Ba2Au4SnGe3 in P-4m2 | DFT-r2SCAN | compression modulus 72 GPa
Cu6IrO8Br in Fm-3m | DFT-r2SCAN | compression modulus 175 GPa